simple cubic Bi by PET-OMAD-S (machine-learned potential) => Voigt–Reuss–Hill shear modulus 20.62 GPa, Hill-averaged Young's modulus 53.88 GPa, elastic tensor component C11 124.5 GPa, elastic tensor component C12 7.36 GPa, elastic tensor component C44 8.40 GPa, Poisson's ratio (Voigt–Reuss–Hill average) 0.306; vs experiment: Bi (R-3m): shear modulus = 12.16 GPa (slowly cooled), Young's modulus = 32 GPa (in tension); Bi (α-As type, R-3m): Poisson's ratio = 0.33
HfZr₃C₃N (R3m), +1.6% biaxial strain in the (0001) plane by rev-vdW-DF2 => near-Fermi-level density of states (DOS, window half-width ≈ 0.2 eV) 0.157 states/eV per atom
In5GaSe5S (P3m1), +3% uniaxial strain along [1-100] by PBE+D3(BJ) => volume per atom 28.3 Å^3/atom
HfPbO₄ (P4̄m2) by PET-OMat-S (machine-learned potential) => volume per atom 12.4 Å^3/atom